Formula & Case & Functional & Remark & Result \\
\hline
a-La$_2$O$_3$ & reaction La-O + HCl → La-Cl + H-O of one molecule with one La-O bond, for a single typical 2.41 Å bond, target La 6-fold coordinated by O, leaving O 4-fold by La at 95°, 98° and 110° to the bond & r2SCAN+rVV10 & a learned potential made the glass; other bonds change too; the molecule falls apart with no barrier; the attacked bond doesn't fully break & ZPE(products) − ZPE(free reactant molecule) − ZPE(empty glass) 0.16 eV \\
bare β-Si3N4(0001) & reaction Ti(NMe2)4 → Ti(NMe2)3* + NMe2* (dissociative adsorption), in-plane supercell area of 1.50 nm² & r2SCAN+rVV10 & other bonds change too & ZPE correction to the reaction energy, separated reactants to product 0.11 eV \\
a-InGaZnO$_4$ & reaction Zn-O + NH3 → Zn-NH2 + H-O of one molecule with one Zn-O bond, at one 1.97 Å bond picked for a low transition state, with the attacked Zn bonded to 5 O, and the leaving O to 2 Zn, 1 Ga and 1 In at angles of 91°, 104° and 148° to the bond & r2SCAN+rVV10 & a learned potential made the glass; other bonds change too; the attacked bond doesn't fully break; includes a lasting rearrangement of the glass & ZPE(products) − ZPE(free reactant molecule) − ZPE(empty glass) 0.11 eV \\
Ge(001)-(2×1)-H surface & reaction SiCl4(g) + H* → SiCl3* + HCl(g) (exchange with a surface group; the two bonds swap partners) at a surface Ge atom, A = 2.56 nm² per surface cell & r2SCAN+rVV10 & - & ZPE correction to the reaction energy, separated reactants → separated products -0.04 eV \\
Si$_{0.5}$Ge$_{0.5}$(100)-(2×1) surface, each dimer atom capped by one Cl & etch step Cl(g) → Cl (on its neighbour Si), with none of the surface's bonds parted (the first reaction of Cl• near the Si-Si back bond of (*GeCl)(*Si)2SiCl), near the site: one Si atom starts bonded to Si at 2.35, Ge at 2.38, Ge at 2.40, Ge at 2.40 Å, 1.22 nm² cell & r2SCAN+rVV10 & its electronic state is in doubt; one random arrangement of the alloy; without the halogen atom's spin-orbit coupling & ZPE correction to the reaction energy (separated reactants → product) 0.02 eV \\
amorphous SiO2 with 4.1 OH per nm² & reaction O-H* + O-La(OH)2* → (O)2La(OH)* + H2O (condensation; following O-H* + LaCp3 → O-La(C5H5)2* + CpH and then O-La(C5H5)2* + H2O → O-La(C5H5)(OH)* + CpH and then O-La(C5H5)(OH)* + H2O → O-La(OH)2* + CpH; the grafted La is bonded to two O and three OH of the surface), 1.45 nm² cell & r2SCAN+rVV10 & one patch of a glass that a learned potential made; other bonds change too; the initial surface has a lower form & zero-point correction to ΔE$_{rxn}$ to the separated products 0.01 eV \\
amorphous Al$_2$O$_3$ with 7.2 × 10¹⁴ F atoms/cm² & etch step *AlF + *O + HF(g) + H2O(g) → *AlF-F + *O-H + H2O(g) (HF splitting its H-F bond over AlF and O, with H2O as the proton's relay), site with one Al atom bonded in the initial state to F at 1.78 Å and to O at 1.80, 1.88, 1.88 and 1.88 Å, surface supercell of 1.11 nm² & r2SCAN+rVV10 & a surface atom is also pulled from its site; one patch of a glass that a learned potential made; one site of one small amorphous model; the surface is metastable, as it has a lower form & ZPE correction to the reaction energy (separated reactants → separated products) 0.09 eV \\
amorphous HfSiO4 & reaction Si-O + HCl → Si-Cl + H-O of one molecule with one Si-O bond, at one 1.57 Å bond picked for a low transition state, with the attacked Si bonded to 4 O, and the leaving O to 1 Si and 1 Hf at an angle of 163° to the bond & r2SCAN+rVV10 & a learned potential made the glass; other bonds change too; the molecule splits at another bond first; the attacked bond doesn't fully break & ZPE(products) − ZPE(free reactant molecule) − ZPE(empty glass) 0.16 eV \\